{"compound": "ordered Mg0.5Cd0.5Se", "space_group": "No. 115", "method": "r2SCAN+rVV10 and r2SCAN", "elastic tensor component C11 [GPa]": 79.0, "elastic tensor component C12 [GPa]": 32.6, "elastic tensor component C13 [GPa]": 46.4, "elastic tensor component C33 [GPa]": 62.3, "elastic tensor component C44 [GPa]": 23.1, "elastic tensor component C66 [GPa]": 9.0}
{"compound": "Rb-Li-Al-Bi compound Rb2LiAlBi2", "space_group": "No. 72", "method": "r2SCAN with spin–orbit coupling", "remark": "The undoped crystal's own electrons and holes change the coefficient by 10 μV/K or more up to 10¹⁸ per cm³ at 600 K and up to 10¹⁹ at 900 K, and the second set's often at heavier doping and lower temperature too. Those values hang on the gap, and on giving electrons and holes the same relaxation time. r2SCAN usually makes a gap too narrow. HSE06 gives these bands a gap of 0.55 eV", "relaxation-time-normalized electrical conductivity of the undoped crystal at room temperature [×10¹⁸ per Ω m s]": 3.4e-05, "relaxation-time-normalized electrical conductivity of the undoped crystal at 600 K [×10¹⁸ per Ω m s]": 0.016, "relaxation-time-normalized electrical conductivity of the undoped crystal at 900 K [×10¹⁸ per Ω m s]": 0.20}
{"compound": "YIn(PO4)2", "space_group": "I-4m2", "method": "DFT-r2SCAN", "Y root mean square displacement (1D RMSD) at 298 K [Å]": 0.061, "In root mean square displacement (1D RMSD) at 298 K [Å]": 0.068, "P root mean square displacement (1D RMSD) at 298 K [Å]": 0.062, "O root mean square displacement (1D RMSD) at 298 K [Å]": 0.085}
{"compound": "CuScSe2 (copper scandium selenide)", "space_group": "No. 12", "method": "DFT-r2SCAN", "average phonon frequency of the Cu atoms [cm^-1]": 119, "average phonon frequency of the Sc atoms [cm^-1]": 189, "average phonon frequency of the Se atoms [cm^-1]": 151}